According to r²SCAN+rVV10, the band of the O-H stretch of OH bonded to two Al (the lower in wavenumber of 2 such; one mode per cell) at the reacting site before the step O-H* + Si(nPr)Cl3 → O-Si(nPr)Cl2* + HCl on hydroxylated α-Al2O3(0001) slab bearing 15.3 bridging OH per square nanometer of surface (1.4 nm² cell) (remark: not checked against measurements) has an IIR per cell (E ⊥ surface) of 7.1 km/mol.
According to r²SCAN on r²SCAN+rVV10 geometries, the reaction As-As + HF → As-F + H-As of one molecule with one As-As bond in amorphous As2Se3 (at one 2.46 Å bond picked as typical, with the attacked As bonded to 2 Se and 1 As, and the leaving As to 2 Se and 1 As at angles of 88° and 105° to the bond) (remark: the same calculation in r2SCAN+rVV10 missed its lab check on reaction energies; a learned potential made the glass) has an E(product) − E(empty glass) − E(free molecule) of 0.60 eV.
According to DFT (r2SCAN), interstitially incorporated Ga in amorphous Ta4N5 (relaxed from the largest voids, mean over sites) (remark: this method missed its lab check; a learned potential made the glass; some hops end in hardly any well; other atoms move most in some hops; some hops don't start from their lowest state; single hops understate the barrier to diffusion) has an activation energy of the lowest-barrier elementary jump of 1.13 eV.
According to DFT (r2SCAN), an O atom (bonded to 4 Zn; 3.04 Å from the defect) at an O vacancy holding one H (charge -1; as H on metal; the missing O was bonded to 4 Zn; nearest metals Zn at 1.8 Å, Zn at 1.8 Å, Zn at 2.0 Å, Zn at 2.1 Å and Zn at 2.9 Å) in amorphous In-Zn-O with In:Zn = 1:2 (remark: not checked against measurements; a learned potential made the glass; it may ionize in a larger cell; metals trap two of the electrons, and in HSE06 such forms are almost never as stable as charge +1; without the cell's charged background, about 0.2 eV higher per unit of positive charge; with the core hole its sign may differ) has an O 1s BE shift (initial state only) vs. mean O BE of the defect-free film of 0.67 eV and an initial-state chemical shift of the O 1s XPS binding energy from the same atom's defect-free value of 0.08 eV.
According to LAK on r²SCAN geometries, an In atom (bonded to 6 O; 3.94 Å from the defect) at an O vacancy with one H 3.6 Å away (charge -1; as H on metal; the missing O was bonded to 1 In and 2 Ga; the metals nearest to the vacant site are In at 1.5 Å, Ga at 1.7 Å, In at 2.5 Å, Ga at 3.0 Å and Ga at 3.3 Å) in amorphous In-Ga-O with In:Ga = 1:2 (remark: such values missed their lab check, which had only other elements; a learned potential made the glass; metals trap two of the electrons, and in HSE06 such forms are almost never as stable as charge +1) has a ¹¹⁵In NQCC (C_Q) of 210 MHz.
According to DFT (r2SCAN), Si-substituted InAlP2 (P-4m2, 3.12% of Al atoms replaced, dopant density 3.4×10²⁰ cm⁻³) (ordered alloy, periodic array of neutral dopants, at the undoped r2SCAN lattice, site symmetry -42m) (remark: not checked against measurements) has a mean bond distance between the silicon atom and its first neighbours of 2.305 Å, an off-centre displacement of silicon of 0.00 Å and a ⟨dNN⟩ of the replaced atom in the pure host of 2.389 Å.
At the hybrid DFT (HSE06) level, Se on S's site beside a vacancy of S in the same plane in free-standing monolayer 2H-WS2 (remark: such sites, shapes and spins missed their lab check) shows an overall spin moment when the charge is 0 of 0.0 μ_B, a shortest Se–W bond length, charge state 0 of 2.51 Å, an atomic charge of Se by Bader partitioning, total charge 0 of -0.54 e, an overall spin moment when the charge is -1 of 1 μ_B, a shortest Se–W bond length, charge state -1 of 2.52 Å and an atomic charge of Se by Bader partitioning, total charge -1 of -0.57 e.
At the DFT-PBEsol level, gallium atoms randomly occupying silicon lattice sites in CoSi2 in Fm-3m (2.9 per 100 lattice sites, or 4% of the Si sites) shows a typical dNN(Ga–Ga) of 4.12 Å, a typical nearest-neighbor distance from Ga to Co of 2.37 Å, a typical nearest-neighbor distance from Ga to Si of 2.67 Å, a typical dNN(Co–Co) of 3.71 Å, a typical nearest-neighbor distance from Co to Si of 2.30 Å and a typical dNN(Si–Si) of 2.64 Å.
At the ωB97M-V//ωB97X-D3(BJ) level, the gas-phase protolysis SiClF2CH3 + HF → SiClF3 + CH4 shows an enthalpy change from reactants to products at 298 K of -126.5 kJ mol⁻¹, a ΔG of reaction at 100 °C and 1 bar of -120.8 kJ mol⁻¹, a ΔG of reaction at 200 °C and 1 bar of -119.0 kJ mol⁻¹, a ΔG of reaction at 300 °C and 1 bar of -117.0 kJ mol⁻¹ and a ΔG of reaction at 400 °C and 1 bar of -114.8 kJ mol⁻¹.
At the harmonic transition-state theory on rev-vdW-DF2 level, the surface reaction MoI4(ads) + H(ads) → MoI3(ads) + HI(ads) on Mo(110) bearing 10.7 preadsorbed H per nm² (1.12 nm² cell) (remark: this method missed its lab check on clean surfaces' barriers; it may split as it lands; the barrier may be too high, as the path starts above the reactants' lowest state; close to its periodic image, so may depend on the cell's size; only an estimate, as no saddle converged; may be too fast, as any rise to the separated fragments isn't counted) shows a log10 of the forward rate coefficient in s⁻¹ per surface site at 200 °C, for unit coverages of the reactants of -12.5, a log10 of the forward rate coefficient in s⁻¹ per surface site at 300 °C, for unit coverages of the reactants of -8.0 and a log10 of the forward rate coefficient in s⁻¹ per surface site at 400 °C, for unit coverages of the reactants of -4.8.
According to BEEF-vdW on rev-vdW-DF2 geometries, an ordered monolayer of the amine C12H27N (R-NH2 → RNH2*, R = dodecyl) on bare β-Mo2N-type tetragonal W2N(001) (remark: this kind of calculation missed its lab check) has a molecular surface concentration (3.64 or 5.46, whichever has the lower energy per molecule) of 3.64 molecules/nm².
According to DFT (r2SCAN), a Fe atom occupying an Y lattice site in cubic O3Y2 in Ia-3 (on the Y site with 6 O neighbours at a mean 2.28 Å, net spin 4 μB at charge +1 and 5 μB at charge 0) (remark: such values missed their lab check) has a 1D effective phonon energy ħΩ, charge +1, +1/0 CCD of 38 meV, a Franck–Condon relaxation energy in charge state 0 after a vertical transition from charge state +1 of 1.31 eV, a Huang–Rhys factor in charge state 0, starting from the geometry of charge state +1 of 34, a 1D effective phonon energy ħΩ, charge 0, +1/0 CCD of 34 meV and an emission linewidth at 0 K for electron capture by the +1 charge state of 0.61 eV.